r²SCAN predicts that an O atom (neighbours Zn at 1.94 Å (which has 5 O), Ga at 2.00 Å (5 O), Zn at 2.05 Å (4 O), In at 2.11 Å (6 O); 2.43 Å from the defect) at interstitial H (charge -1; as H on metal; nearest metals Zn at 1.7 Å, Ga at 1.9 Å, In at 3.0 Å, In at 3.3 Å and Zn at 3.4 Å) in amorphous InGaZnO4 (remark: such values missed their lab check; a learned potential made the glass; usually not the lowest form at this charge) has a quadrupole coupling C_Q of ¹⁷O of -2.28 MHz and a field-gradient asymmetry η of 0.67.